Simulation summary

Within DFT (PBE), In2NSb [R3m] (uniaxial [11-20] strain of +1.5%, laterally clamped) is found to have a density of electronic states g(E) within roughly 0.2 eV on either side of the Fermi level of 0.313 states/eV per atom.
Within DFT (LDA), Mn2As [P4/nmm] (-2.4% [110] uniaxial strain) is found to have a density of electronic states g(E) within roughly 0.2 eV on either side of the Fermi level of 0.569 states/eV per atom, a spin polarization around the Fermi energy of -43.26 % and a largest on-site spin moment of 3.018 Bohr magnetons. In experiments on unstrained Mn2As (Cu2Sb (C38) type, P4/nmm), the ordered moment is 3.5 μB (for Mn, 298 K, B site, neutron diffraction).